{"formula": "monoclinic Ga2O3", "case": "W incorporated on the Ga sublattice (W_Ga), on the octahedral Ga site, q = +2, 1 unpaired e⁻, free-carrier scattering neglected, Nd = 1×10²⁰ cm⁻³", "xc": "PBEsol (partly with r²SCAN force constants) + T-matrix and Boltzmann transport", "remark": "the same calculation in r2SCAN missed its lab check on dopants that give free carriers; the defect's scattering is probably a little low; leaves out scattering by the defect's spin or reorientation; the longest shear waves are probably too slow", "mean phonon-defect scattering rate (1 THz) [ns⁻¹]": 0.74}
{"formula": "CuAu-I ordered InGaAs2", "sg": "P-4m2", "case": "defect pair of Si incorporated on the In sublattice and interstitial H (Si_In–H_i), In and Ga in alternate (001) planes (the real alloy is mostly random), charge 0, Cs symmetry, local vibrational mode: the highest of 5, mainly a stretch of Si-H", "xc": "HSE06 at r²SCAN's lattice", "harmonic wavenumber (64-site cell, one k-point) [cm-1]": 1928}
{"formula": "monoclinic (P21/c) Hf0.25Zr0.75O2 with Y on 6.25% of the cation sites and compensating vacancies on 1.56% of the O sites", "case": "stress-free, one quasi-random Zr23Hf7Y2O63 cell", "xc": "DFT-r2SCAN", "shortest edge of the pseudocubic cell [Å]": 5.178, "middle edge of the pseudocubic cell [Å]": 5.219, "longest edge of the pseudocubic cell [Å]": 5.346}
{"formula": "gallium nitride (GaN)", "case": "defect pair of Cd incorporated on the Ga sublattice and In incorporated on the Ga sublattice (Cd_Ga–In_Ga), charge +1, spin 1, about C1 symmetry, nucleus: In with 4 N at 2.10 to 2.12 Å, part of the defect, 5.15 Å from the atom with the most spin", "xc": "PBEsol on HSE06 geometries", "remark": "the isotropic part lacks core polarization", "isotropic ¹¹⁵In hyperfine coupling a [MHz]": -44.8, "axial ¹¹⁵In hyperfine coupling b (A∥ = a + 2b) [MHz]": 1.69}
{"formula": "a shorted capacitor of wurtzite Al0.67Sc0.33N (0001) between Pt(111) electrodes", "case": "8 cation planes thick, ordered alloy with zigzag chains of the rarer cation, fcc Pt strained to fit the film, abrupt single-domain model, with Hf in place of all the outermost cations at its top interface, polarized toward the top interface", "xc": "PBEsol with a finer k-mesh on r²SCAN+rVV10 geometries", "remark": "the same calculation in HSE06 missed its lab check", "electron barrier (interface that the polarization points away from) [eV]": 1.29, "electron barrier (interface that the polarization points toward) [eV]": 0.76, "hole barrier (interface that the polarization points away from) [eV]": 1.26, "hole barrier (interface that the polarization points toward) [eV]": 1.79}
{"formula": "cubic nickel silicide (NiSi2)", "sg": "Fm-3m", "case": "vacancy-assisted Ga migration, on the Si sublattice, in a pair with one Si vacancy", "xc": "RPBE on r²SCAN geometries", "remark": "the same calculation in r2SCAN missed its lab check; an upper bound", "activation energy of diffusion at a fixed vacancy concentration [eV]": 1.27}
{"formula": "a free-standing (001) film of 6 cation layers cut from antipolar orthorhombic (Pbca) ZrO2", "case": "indexed on a 10.1 × 5.3 × 5.1 Å cell, bare, doped with 2 Y for Zr and 1 O vacancy per 53 Å² cell, dopants in the middle layers", "xc": "one-shot HSE06 on r²SCAN+rVV10 orbitals and geometries", "remark": "not checked against measurements; the doped film is only metastable; the k-mesh can miss a band edge", "ionisation energy (face with the higher vacuum level) [eV]": 7.72, "ionisation energy (face with the lower vacuum level) [eV]": 7.30, "electron affinity (face with the higher vacuum level) [eV]": 2.66, "electron affinity (face with the lower vacuum level) [eV]": 2.24, "calculated band gap (counting any surface states) [eV]": 5.06}
{"formula": "non-crystalline In-Ga oxide of metal composition In:Ga = 1:1", "case": "O atom (bonded to 1 In and 2 Ga; 3.84 Å from the defect) (the lower in coupling of 2 such) at an O vacancy with one H 2.4 Å away (charge -1; as H on metal; the missing O was bonded to 1 In and 2 Ga; the metals nearest to the vacant site are Ga at 1.3 Å, In at 1.9 Å, Ga at 2.2 Å, Ga at 3.6 Å and In at 3.6 Å)", "xc": "LAK on r²SCAN geometries", "remark": "such values missed their lab check; a learned potential made the glass; metals trap two of the electrons, and in HSE06 such forms are almost never as stable as charge +1", "quadrupole coupling C_Q of ¹⁷O [MHz]": 4.50}
{"formula": "hydroxylated (-111) face of monoclinic-phase HfO2 bearing 2.3 terminal and 2.3 bridging OH groups per square nanometer", "case": "surface O atom (bonded to 2 Hf, and to Si of the adsorbate; 0.6 Å below the adsorbate-free surface's top heavy atom) beside reacted SiI4 (split into I3Si (on Hf and O) and I (on Hf)), adsorbate coverage of 0.76 per nm²", "xc": "r²SCAN ΔSCF on r²SCAN+rVV10 geometries", "remark": "its lab check passed, but had no case like this; other products may be lower", "core-level O 1s binding energy (from the vacuum level of the adsorbate-free surface, calibrated to one measured line) [eV]": 536.55, "core-level O 1s binding-energy shift (relative to the substrate's own line) [eV]": 1.35, "initial-state part of the O 1s shift (relative to the substrate's own line) [eV]": 0.93, "final-state (screening) part of the O 1s shift (relative to the substrate's own line) [eV]": 0.42}
{"formula": "bare AlN(10-10)", "case": "etch step (*F)(*NH)AlF2 → the surface without it + AlF3(g) (AlF3 leaving; once the site has reacted with 3 HF), 0.93 nm² cell", "xc": "rev-vdW-DF2//r²SCAN+rVV10", "remark": "not checked against measurements; it's only for a move to another site; the initial surface has a lower form", "reaction energy (to the adsorbed products, before desorption) [eV]": -1.16}
{"formula": "the reaction 5 MoI4(g) + 3 SiCl4(g) + 6 H2(g) → Mo5Si3(s) + 10 I2(g) + 12 HCl(g)", "xc": "RPBE//rev-vdW-DF2", "remark": "this method missed its lab check, putting depositions too far uphill", "electronic reaction energy [eV]": 11.55, "reaction free energy with each gas at 1 bar (200 °C) [eV]": 6.73, "reaction free energy with each gas at 1 bar (300 °C) [eV]": 5.75, "reaction free energy with each gas at 1 bar (400 °C) [eV]": 4.80}
{"formula": "a Si dangling bond (backed by two O and one Si) near the interface of SiO2 on Si(111)", "case": "1.4 Å into the amorphous SiO2 from interface 1, total charge 0, reaction: Si-H → H in one of that atom's back bonds", "xc": "DFT-r2SCAN", "remark": "one path at one site in one model; the same calculation in HSE06 missed its lab check", "forward barrier [eV]": 2.62, "reverse barrier [eV]": 0.64, "reaction energy (final less initial state) [eV]": 1.98}
{"formula": "OH-terminated anatase TiO2(001) (4.7 terminal OH nm⁻²)", "case": "surface Ti atom (bonded to 5 O, and to F of the adsorbate; 1.6 Å below the adsorbate-free surface's top heavy atom; one of 2 alike) beside intact adsorbed ClF3, adsorbate coverage of 0.78 per nm²", "xc": "PBEsol ΔSCF on r²SCAN+rVV10 geometries", "remark": "its lab check passed, but had no case like this; the real surface's full reconstruction is left out; partly dissociated, with a bond stretched by over 18%; less sure for a transition metal in a compound", "core-level Ti 2p3/2 binding-energy shift (relative to the substrate's own line) [eV]": 0.12}
{"formula": "the gas-phase protolysis Pt(MeCp)(CH3)3 + CH3CH2OH → Pt(CH3CH2O)(CH3)3 + MeCpH", "case": "MeCpH: 1-methylcyclopentadiene", "xc": "ωB97M-V//ωB97X-D3(BJ)", "remark": "this method missed its lab check on activation energies; the saddle lies below the separated products", "activation enthalpy at 298 K (from separated reactants, singlet path) [kJ/mol]": 86.5}
{"formula": "bare β-Si3N4(0001)", "case": "C atom (bonded to H and 2 C) of intact adsorbed RuCp2, coverage 0.67 per nm²", "xc": "HSE06 ΔSCF on r²SCAN+rVV10 geometries", "remark": "not checked against measurements; the surface is metastable, as it has a lower form; partly dissociated, with a bond stretched by over 18%; less sure, as electrons probably drifted into a level that the hole pulls down", "core-level C 1s binding-energy shift (relative to C bonded to H, 2 C and Ru in gaseous RuCp2) [eV]": -0.01}
{"formula": "Ga dangling bond back-bonded to three N atoms near the interface of SiO2 on the polar faces of Al0.25Ga0.75N", "case": "0.6 Å into the Al0.25Ga0.75N from interface 1, the metal face, (0001), of Al0.25Ga0.75N against SiO2, total charge 0, reaction: among the atoms of Ga-Cl + H2O, a step that breaks Al-Cl and forms Al-O", "xc": "r²SCAN + transition-state theory with a kT/h prefactor", "remark": "one path at one site in one model; a more direct path may be much lower; may include a change elsewhere in the stack; not checked against measurements", "log10 of the reverse rate per second (at 125 °C)": -10.6, "log10 of the reverse rate per second (at 400 °C)": -0.8}
{"formula": "TS(Ga(C2H5)3 + F → Ga(CH3CH)(C2H5)2 + HF, gas-phase abstraction)", "case": "doublet pathway", "xc": "ωB97X-D3(BJ)", "C-H distance (breaking bond) [Å]": 1.47, "C-H Mayer bond order (breaking bond)": 0.40, "F-H distance (forming bond) [Å]": 1.13, "F-H Mayer bond order (forming bond)": 0.50}
{"formula": "cubic diamond (C)", "case": "defect pair of substitutional Mg and substitutional S (Mg_C–S_C), charge +1, spin 1/2, about C3v symmetry, nucleus: C with 4 C at 1.50 to 1.60 Å and 1 Mg at 1.95 Å, 1.59 Å from the atom with the most spin, mean of 3 alike", "xc": "DFT-HSE06", "principal ¹³C hyperfine value (smallest in size) [MHz]": 3.59, "principal ¹³C hyperfine value (middle in size) [MHz]": -4.87, "principal ¹³C hyperfine value (largest in size) [MHz]": -5.61, "core-polarization part of the isotropic ¹³C hyperfine coupling [MHz]": -2.50}
{"formula": "gaseous InH(OH2)", "case": "name: aquahydridoindium", "xc": "binary-encounter-Bethe (BEB) theory on G0W0 levels//ωB97X-D3(BJ)", "remark": "not checked against measurements", "total electron-impact ionization cross section at 50 eV [Å²]": 7.71, "total electron-impact ionization cross section at 70 eV [Å²]": 8.02, "total electron-impact ionization cross section at 100 eV [Å²]": 7.80, "total electron-impact ionization cross section at 200 eV [Å²]": 6.37, "total electron-impact ionization cross section at 500 eV [Å²]": 3.92, "total electron-impact ionization cross section at 1000 eV [Å²]": 2.44}
{"formula": "tetragonal intermetallic CuAl2", "sg": "I4/mcm", "case": "isolated 1.1 nm thick (100) slab, atomic layers: 11, termination: Al on both faces, as-cut spacing to next Al layer: 1.09 Å, adsorbate: ordered O on top face, coverage: 3.5 atoms/nm²", "xc": "PBEsol on rescaled r²SCAN geometries", "remark": "not checked against measurements; partly reconstructed from the ideal cut", "adsorption energy per O atom (against ½ O2, negative if bound, without zero-point energy) [eV]": -4.11}
{"formula": "O-covered Mo(110) (2×1, 0.5 ML, threefold hollows)", "case": "band of the rock of CH3 bonded to N (mixed with the antisymmetric N-C stretch of CH3 bonded to N; the 3rd highest in wavenumber of 4 such; 2 modes per cell) at the reacting site after the step SiMe3(NMe2) → SiMe3* + NMe2*, computational cell 1.1 nm² in area", "xc": "r²SCAN+rVV10", "remark": "such values missed their lab check in r2SCAN+rVV10; the product may have lower forms", "harmonic wavenumber of the band's lowest mode [cm-1]": 1077, "harmonic wavenumber of the band's highest mode [cm-1]": 1105}
{"formula": "amorphous Ga-Zn oxide (Ga:Zn = 5:1)", "case": "O atom (bonded to 2 Ga and 1 Zn; 2.79 Å from the defect) at interstitial H (charge -1; as H on metal; nearest metals Ga at 1.6 Å, Ga at 2.7 Å, Ga at 3.2 Å, Ga at 3.2 Å and Zn at 3.4 Å)", "xc": "DFT-r2SCAN", "remark": "not checked against measurements; a learned potential made the glass; usually not the lowest form at this charge; includes a lasting rearrangement of the glass; without the cell's charged background, about 0.2 eV higher per unit of positive charge; with the core hole its sign may differ", "initial-state O 1s binding-energy shift (relative to its element's mean in the defect-free film) [eV]": -0.65, "initial-state O 1s binding-energy shift (relative to the same atom without the defect) [eV]": -0.01}
{"formula": "hexagonal Co", "sg": "P63/mmc", "case": "isolated 0.79 nm thick (0001) slab, slab of 4 atomic layers, ordered O adlayer (9.6 atoms/nm²) on the top surface", "xc": "r²SCAN on rescaled PBEsol geometries", "remark": "not checked against measurements", "adsorption energy per O atom (against ½ O2, negative if bound, without zero-point energy) [eV]": -2.35}
{"formula": "h-BN-like Al0.75Sc0.25N with 6.25% Hf and 2.08% compensating vacancies on the cation sublattice, constrained to be planar", "case": "on a wurtzite-phase (0001) template at -3% epitaxial strain, single quasirandom Al32Sc12Hf3N48 supercell", "xc": "HSE06 on r²SCAN+rVV10 geometries", "remark": "this method missed its lab check", "calculated band gap (counting any defect levels) [eV]": 2.92}
{"formula": "gas-phase protolysis Sc(MeCp)3 + HCOOH → Sc(HCOO)(MeCp)2 + MeCpH", "case": "MeCpH: 1-methylcyclopentadiene", "xc": "transition-state theory with Eckart tunneling on ωB97M-V//ωB97X-D3(BJ)", "remark": "this method missed its lab check on rates; overstated, as the saddle lies below the reactants", "log10 of the reaction probability per collision (100 °C, high-pressure limit)": -0.2, "log10 of the reaction probability per collision (200 °C, high-pressure limit)": -1.2, "log10 of the reaction probability per collision (300 °C, high-pressure limit)": -1.9, "log10 of the reaction probability per collision (400 °C, high-pressure limit)": -2.5}
{"formula": "zinc selenide (ZnSe)", "case": "defect pair of Cl incorporated on the Se sublattice and Li incorporated on the Zn sublattice (Cl_Se–Li_Zn), charge 0, C3v symmetry, local vibrational mode: the highest of 2, 2-fold degenerate", "xc": "DFT-r2SCAN", "harmonic wavenumber [cm-1]": 371, "harmonic wavenumber (64-site cell, one k-point) [cm-1]": 366, "harmonic wavenumber (⁶Li in place of ⁷Li at the defect's Li) [cm-1]": 398}
{"formula": "zinc-blende GaAs", "sg": "F-43m", "case": "As on Ga's site next to As on Ga's site, charge +2, atom: As with 4 As at 2.47 to 2.51 Å, part of the defect", "xc": "r²SCAN ΔSCF", "remark": "such values missed their lab check; one k-point can split like atoms by about 0.3 eV", "initial-state part of the As 3d shift (relative to the perfect crystal) [eV]": 1.89}
{"formula": "Si–N scission by H3PO4(aq) at SiF2-NH in cyclo-SiF2NH(SiH2NH)3 (Si3N4 cluster model)", "case": "3 additional explicit water molecules, 1 M etchant, associative mechanism", "xc": "ωB97M-V/SMD//B3LYP-D4", "remark": "this method missed its lab check; ωB97M-V's Si-N barriers are far below those from measured etch rates", "gas-phase electronic part of the Gibbs energy barrier at 25 °C [kJ/mol]": -84.7, "continuum solvation part of the Gibbs energy barrier at 25 °C [kJ/mol]": 66.1, "zero-point part of the Gibbs energy barrier at 25 °C [kJ/mol]": 8.0, "thermal enthalpy part of the Gibbs energy barrier at 25 °C [kJ/mol]": -2.5, "entropic (-TΔS) part of the Gibbs energy barrier at 25 °C [kJ/mol]": 62.4}
{"formula": "Ni", "sg": "Fm-3m", "case": "free-standing 2.2 nm thick (111) film, 11 atomic layers, 300 K, current along [1-21]", "xc": "DFT-PBEsol", "remark": "not checked against measurements", "ballistic conductance per width [G₀/nm]": 44.0, "ballistic conductance per cross-sectional area [×10¹⁵ S/m²]": 1.55, "ratio to the bulk's ballistic conductance per area": 0.818, "ratio to the bulk's conductivity (at the same constant relaxation time)": 0.802, "share of the ballistic conductance in the majority spin channel [%]": 31}
{"formula": "O-covered cubic TaN(100) at a coverage of 7.8 O atoms/nm², starting from the clean surface", "case": "reaction H2O(g) → O(surface) + H2(g), periodic surface cell, 0.77 nm² in area", "xc": "r²SCAN+rVV10", "remark": "not checked against measurements; a rebuilt layer, which a real surface needn't reach; r2SCAN+rVV10's magnetism here may be an artefact; the starting surface has a lower form", "mean reaction energy (from zero up to this coverage) [eV]": -1.92}
{"formula": "(V_O + N) near the interface of GaN(0001) with overlying HfO2", "case": "amorphous HfO2 on GaN(0001) (Ga face), interface no. 1, 0.8 Å from the interface into the HfO2", "xc": "HISS", "remark": "one site in one model; includes a wider rearrangement of the stack; the same calculation in HSE06 missed its lab check", "transition level above valence band of GaN (+3/+2) [eV]": 0.95, "transition level above valence band of GaN (+2/+1) [eV]": 1.28, "transition level above valence band of GaN (+1/-1) [eV]": 1.47}
{"formula": "amorphous Ga-Zn oxide (Ga:Zn = 2:1)", "case": "O atom (neighbours Ga at 1.80 Å (which has 4 O), Ga at 1.83 Å (4 O), Zn at 2.22 Å (5 O); 3.14 Å from the defect) at an O vacancy holding one H (charge +1; as H on metal; the missing O was bonded to 3 Ga; nearest metals Ga at 1.8 Å, Ga at 1.9 Å, Ga at 2.8 Å, Ga at 3.5 Å and Ga at 3.7 Å)", "xc": "LAK ΔSCF on r²SCAN geometries", "remark": "not checked against measurements; a learned potential made the glass; includes a lasting rearrangement of the glass; without the cell's charged background, about 0.2 eV higher per unit of positive charge", "core-level O 1s binding-energy shift (relative to its element's mean in the defect-free film) [eV]": -0.21}